Calculated properties

| crystal | symmetry | functional | mean distance d_avg of the 2 nearest atoms from the Mg site [Å] |
|---|---|---|---|
| magnesium carbodiimide | C2/m, #12 | rev-vdW-DF2 | 2.203 |
| C2H6Mg | P21/c, #14 | r2SCAN+D3(BJ) | 2.195 |
| Mg2Fe2Ge2N | C2/m, #12 | GGA-PBEsol | 2.406 |